Calculated properties

r2SCAN run on (010) orthorhombic W₆Mo surface (Fmmm, No. 69), 8.9 Å film finished: surface energy = 3.46 J/m²
LAK run on SnSiGe2 (Cm), neutral Sn-on-Si antisite (site 2 of 4), 32-atom cell finished: theoretical widest DOS gap near the Fermi level EF = 0.569 eV, theoretical HOMO-LUMO gap = 0.569 eV
HSE06 run on orthorhombic Na₂CuAs (Cmcm, No. 63), neutral Cu-site vacancy (V_Cu), 32-atom cell (remark: doubtful: a missing or small moment may come from starting with too little spin, or none) finished: theoretical widest DOS gap near the Fermi level EF = 0.890 eV, M_tot per cell = 0.000 μB, maximum local spin moment = 0.000 μB
SevenNet-0 (machine-learned potential) run on BaSc2S3 (P-3m1) finished: lowest optical-branch frequency at the BZ center (negative for an imaginary mode) = 78.55 cm⁻¹
r2SCAN run on monoclinic Ti₅Nb₃C₂N₆ (Pm, No. 6), Sb at the Nb position (Sb_Nb) (next to 1 C and 5 N), 1 in 6 finished: substitution energy E_sub = 6.60 eV
HSE06 run on orthorhombic BaSrPt₂Sn₆ (Amm2, No. 38) finished: ΔHf = -0.71 eV atom⁻¹
LDA run on (110) tetragonal Pt₅Al surface (P4/mmm, No. 123), 5.9 Å film finished: N(E) within ~0.2 eV of EF = 1.194 states/eV per atom
HSE06 run on (112̄0) rhombohedral Ge₂HfTiO₆ surface (R3m, No. 160), 8.4 Å film finished: theoretical direct band gap = 2.339 eV
AM05 run on orthorhombic Ca₅Ge₃O (Fmmm, No. 69), In at the Ge position (In_Ge) (site 3 of 3), 1 in 12 (remark: doubtful: it includes the strain energy of another functional's geometry) finished: substitution energy E_sub = 0.59 eV
r2SCAN+D3(BJ) run on monoclinic magnesium molybdate (C2/c, No. 15), nanosheet, 1 layer finished: cleavage energy Ecl = 0.42 J/m²
revTPSS run on rhombohedral CdSnCl₆ (R3̄, No. 148) finished: electron effective mass m* = 0.50 m₀
TASK run on Hf2CrIn (P4/mmm), (110) surface, 9.2 Å film finished: N(E) within ~0.2 eV of EF = 1.068 states/eV per atom
BLYP run on (110) tetragonal Y₂CoZn surface (P4/mmm, No. 123), 7.2 Å film finished: magnetic moment = 0.00 μB/atom
PBEsol run on L12 Fe₃Pt, Co at the Pt position (Co_Pt), 1 in 8 finished: N(E) within ~0.4 eV of EF = 1.279 states/eV per atom, spin polarization P close to the Fermi level = -25.21 %, M_tot per cell = 65.62 μB, maximum local spin moment = 2.608 μB
PBEsol run on trigonal CsScCdBr₆ (P312, No. 149) (remark: doubtful) finished: harmonic mean of the directional hole effective masses = 3.314 m₀
r2SCAN run on triclinic Nb₄Pt₅Sn₅ (P1, No. 1), Al at the Pt position (Al_Pt) (7-fold site), 1 in 10 finished: unit cell dimension a = 6.284 angstrom, cell parameter along the b axis = 7.637 angstrom, c-axis lattice parameter = 7.565 angstrom, mean distance between the dopant and its 7 nearest neighbours = 2.726 angstrom, ΔV_atom/V_atom = 0.750 %